{"compound": "Ag2CdGeTe2Se2", "space_group": "C2", "system": "-0.75% biaxial strain in the (100) plane", "method": "r2SCAN", "lowest optical phonon at the zone centre (negative if imaginary) [cm⁻¹]": 27.63}